First-principles data

With HSE06 hybrid DFT, we obtain for cobalt hopping between interstitial positions in zinc blende ZnS (F-43m, No. 216) (path: the lowest for long-range travel, charge +1) (remark: not checked against measurements) an activation energy for migration of 0.60 eV, a migration volume (positive if pressure raises the barrier) of 6.6 Å^3, a lowest slope of migration energy vs. tensile biaxial strain in the (001) plane among hop orientations of -37 meV/%, a dE_m/dε for in-plane biaxial strain, (001) plane (ε > 0 in tension, max. over orientations) of -20 meV/%, a (∂E_m/∂ε)_min over orientations, uniaxial stress along [110], tension positive of -29 meV/% and a (∂E_m/∂ε)_max over orientations, uniaxial stress along [110], tension positive of -5 meV/%.
Calculations on a substrate-free layer, 1.9 nm thick, parallel to the (10-10) plane of Pd2Al3 (P-3m1, No. 164) (16-layer slab, Al-terminated on both sides) with r2SCAN meta-GGA yield a density of states at the Fermi level of 0.218 states/(eV atom).
Calculations on the gas-phase oxidative addition Pt(CH3)2(cod) + CH3CH2I → Pt(C2H5)(CH3)2(cod)I (cod: 1,5-cyclooctadiene) with ωB97M-V//ωB97X-D3(BJ) (remark: this method missed its lab check on activation energies; backside and radical paths weren't searched) yield an activation enthalpy at 298 K relative to the separated reactants on the singlet surface of 153.5 kJ/mol.
With PBEsol ΔSCF on r²SCAN+rVV10 geometries, we obtain for a Br atom (bonded to Si, and to Rh of the surface; one of 3 alike) of intact adsorbed SiBr4 on bare Rh(111) surface (adsorption density 1.01 nm⁻²) (remark: not checked against measurements; at best metastable, as a reacted form is lower) a Br 3d5/2 binding energy shift relative to Br bonded to Si in gas-phase SiBr4 (work function of the adsorbate-free surface added) of -1.08 eV.
Calculations on a lone Mg ad-atom on Ir(111) with transition-state theory on RPBE with r²SCAN+rVV10's prefactor (remark: the same calculation in r2SCAN+rVV10 missed its lab check on barriers) yield a hop frequency per pathway in the easiest direction at 25 °C of 4.3e+10 s⁻¹ and a hop frequency per pathway in the easiest direction at 100 °C of 1e+11 s⁻¹.
Calculations on HF2⁻ attack cleaving the Si–O bond of Si(CH3)2–O in the cyclic cluster Si(CH3)2O(SiH2O)2 modelling a low-k organosilicate, in aqueous solution (3 extra explicit H2O, [etchant] = 1 M, associative pathway) with ωB97M-V/C-PCM//B3LYP-D4 (remark: this method missed its lab check; the change with temperature is unreliable) yield a log10 of the Eyring rate constant per bond (s⁻¹) at 80 °C and 1 M etchant of -2.5.
Calculations on randomly distributed Si vacancies in Co2Si (Pnma, No. 62) (orientational average without atomic motion, starting from ferromagnetic order, defects on 36% of silicon positions or 12.0 out of 100 sites in the crystal) with PBEsol + Kubo-Greenwood (remark: may be somewhat high, as the method gives the perfect crystal a resistivity too; unreliable and perhaps mostly an artifact, as the method gives even the perfect crystal a sizable resistivity; the host has few or slow carriers, so it may be off severalfold; any ferromagnetism of this host is weak, and may not be real; the lattice partly rebuilt itself on relaxing; a cell changed shape, which a film might not allow; not fully relaxed) yield a spin-up residual resistivity (spin parallel to the initial moments) of 200 micro-ohm cm and a single-spin-channel residual resistivity ρ_0 (spin antiparallel to the initial magnetisation) of 310 micro-ohm cm.
Calculations on an adsorbed Cl atom on the mixed Ni–Si termination of NiSi(111) in the presence of preadsorbed H (2.6 atoms nm⁻²) (1.16 nm² of surface per periodic cell) with optB88-vdW//rev-vdW-DF2 (remark: the same calculation in rev-vdW-DF2 missed its lab check on clean surfaces; the layer rearranges into a higher form than its reference, and a lower one may exist) yield an adsorption energy ΔE_ads (exothermic negative) of -3.45 eV and a change in adsorbate binding energy from the clean surface (positive = weakened, negative = strengthened) of 0.37 eV.
Calculations on the third intermediate in the aqueous cleavage of the Si-O bond of Si(NH2)(OH)2-OSiH3 (a cluster model of silicon oxynitride) by H2F3⁻ (3 further explicit waters, etchant at 1 mol/L, associative path; at this point: adduct) with B3LYP-D4/C-PCM yield a silicon–oxygen separation along the bond to the leaving group of 1.896 angstrom.
With r²SCAN+rVV10, we obtain for the band of the antisymmetric C-H stretch of CH3 bonded to Si (6 modes per cell) at the reacting site before the step O-SiMe3* + ZrCl4 → O-ZrCl3* + SiMe3Cl (earlier: SiMe3(NMe2) binds at O-H and loses NMe2 as HNMe2) on SiO2(101) (α-cristobalite, 4.9 single silanols/nm²) (cell covering 1.6 square nanometres) (remark: such values missed their lab check in r2SCAN+rVV10) a ν̃_harm of the band's lowest-wavenumber component of 3089 1/cm, a maximum harmonic wavenumber among the band's modes of 3098 1/cm, a harmonic wavenumber ν̃ probed by a surface-normal electric field of 3097 1/cm and an IR frequency in the harmonic approximation, with the E-field along the surface of 3091 1/cm.
Calculations on an intermediate of the gas-phase ligand exchange Cu(iPr-amd) + Al(N(CH3)2)3 → Cu(N(CH3)2) + Al(N(CH3)2)2(iPr-amd) (singlet, with both the old and the new bonds; iPr-amd: N,N'-diisopropylacetamidinate) with r²SCAN-D4//ωB97X-D3(BJ) (remark: not checked against measurements) yield a H(298 K) − ΣH(free reactants, 298 K) of -261.0 kJ/mol.
With rev-vdW-DF2, we obtain for the band of the torsion of OH bonded to Hf (one mode per cell) at the reacting site before the step O-H* + ZrCl4 → O-ZrCl3* + HCl on hydroxylated (-111) surface of monoclinic HfO2 with 2.3 terminal OH/nm² and 2.3 bridging OH/nm² (cell covering 1.3 square nanometres) (remark: not checked against measurements) an integrated IR absorption intensity per cell, polarised along the surface normal of 24 km/mol.
Calculations on an In atom (bonded to 6 O; 2.48 Å from the defect) at interstitial H (charge +1; as a hydroxyl; nearest metals Zn at 2.4 Å, In at 2.5 Å, Zn at 2.5 Å, In at 2.9 Å and Zn at 3.1 Å) in In-Zn-O in the amorphous phase (In:Zn at. ratio 2:1) with LAK on r²SCAN geometries (remark: such values missed their lab check, which had only other elements; a learned potential made the glass) yield a ¹¹⁵In C_Q of -113 MHz.
Calculations on intergranular Zn in hcp Ru (Σ7 (0001) twist boundary) (on Ru sites, solute coverage 0.75 atoms/nm²) with r²SCAN + Landauer transport (remark: this method missed its lab check on pure metals' clean boundaries; may not be converged) yield a ΔRA relative to the clean boundary of 0.047 fΩ m², an area-normalized resistance of 0.674 fΩ m², a mean electron reflection probability of 53.2 % and a Landauer conductance per unit area of 0.7890 ×10¹⁵ S/m².
With HSE06 hybrid DFT, we obtain for the zinc–aluminum complex (ZnGa–AlGa) in wurtzite GaN (charge 0, spin 1/2, about C1 symmetry, nucleus: Al with 4 N at 1.86 to 1.91 Å, part of the defect, 3.83 Å from the atom with the most spin) (remark: the isotropic part lacks core polarization) a principal ²⁷Al hyperfine coupling of smallest magnitude of -1.88 MHz, a ²⁷Al principal hyperfine constant A_ii (middle in magnitude) of -2.61 MHz and a largest-magnitude principal value of the ²⁷Al hyperfine tensor of -2.63 MHz.
With r²SCAN-D4/SMD//B3LYP-D4, we obtain for the aqueous cleavage of the Ta-O bond of TaO(OH)2-OTaO(OH)2 (a cluster model of Ta2O5) by HCl (3 further explicit waters, etchant at 1 mol/L, its parts already together, a path on which the metal first binds the new group) (remark: this method missed its lab check; the change with temperature is unreliable; rough, as its top isn't a saddle; the metal has fewer neighbors than in many solids, so may react far more easily than its film; the metal may hold too few waters; ωB97M-V's barriers on metals are below measured ones; forms with a further bridge, which can be much lower, were left out) a log10 of the pseudo-first-order Eyring rate constant per bond in s⁻¹ at 80 °C and 1 mol/L preassociated etchant of 3.5.